First-principles data

According to DFT-PBEsol, a (11-20)-oriented surface of R8 Ge (7.4 Å film, hydrogen-capped) has a slab thickness between the outermost non-H nuclei of 6.828 Å and a closest contact distance among atoms other than hydrogen of 2.408 Å. According to DFT-r2SCAN, a (100)-oriented surface of MnSeO3 in Pnma, orthorhombic (12.0 Å film) (remark: not the ground state) has a γ_surf of 0.56 J/m². According to DFT-PBEsol, a neutral Pd-on-Zr antisite (10-fold site) in Zr2PdNiSn2 in R3m (24-atom cell) has a computed widest band gap in the vicinity of the Fermi level of 0.401 eV and a computed E_LUMO − E_HOMO of 0.000 eV. At the DFT-PBEsol level, a neutral Zn-on-Cd antisite (site 1 of 3) in Cd3Zn5S4Se4 in P1 (32-atom cell, from the pure elements) (remark: doubtful) shows a formation enthalpy of -0.30 eV. According to DFT-PBEsol, a (110)-oriented surface of MoNi in P4/mmm, tetragonal (7.4 Å film) has a density of states N(E) averaged over approximately E_F ± 0.2 eV of 1.062 states/eV per atom. At the DFT (LDA) level, a (100)-oriented surface of TiGeSb in P4/nmm, tetragonal (9.2 Å film) shows a density of states N(E) averaged over approximately E_F ± 0.2 eV of 0.711 states/eV per atom. According to DFT (LDA), a neutral Si vacancy (next to 3 Ge, 3 Mo, 2 Si and 2 W) in W2MoGeSi5 in Fmm2, orthorhombic (27-atom cell, from the pure elements) has a formation enthalpy of 2.55 eV. Experimentally, Ga2O3 (β) has an electron affinity of 4 eV (bulk). At the DFT (LDA) level, a (0001)-oriented surface of α-Ga2O3 (4.5 Å film) shows a CBM depth below vacuum of 4.10 eV. According to revTPSS, Ni2Al3In3 in P2/m has a density of states N(E) averaged over approximately E_F ± 0.4 eV of 0.394 states/eV per atom. At the DFT-PBE level, ZrMoN2 in P-6m2, hexagonal shows a bulk modulus B of 240 GPa. According to PET-OMat-S+D3(BJ) (machine-learned potential), BiSb3S3Te3 in Cm, monoclinic has a bulk modulus B of 34 GPa. According to HSEsol, a sheet of Bi4S3Te3 in Cm (1 layer) (remark: doubtful) has an IP of 5.79 eV. According to PET-MAD-S 1.6 (machine-learned potential), a neutral Ge vacancy (site 6 of 6) in ordered Ge0.75Si0.25 in P3m1, trigonal (32-atom cell, Ge-rich) has a formation enthalpy of 2.97 eV. At the DFT (LDA) level, an As atom occupying a Se lattice site in Tl3VSe4 in I-43m, cubic (1 in 16) shows a computed widest band gap in the vicinity of the Fermi level of 1.068 eV and a computed E_LUMO − E_HOMO of 0.000 eV. At the PW91 level, a (001)-oriented surface of pyrite-type OsSe2 (5.9 Å film) shows a CBM depth below vacuum of 4.55 eV. At the SCAN level, Li2NbO2 in P-3m1 shows a density of states N(E) averaged over approximately E_F ± 0.4 eV of 0.184 states/eV per atom.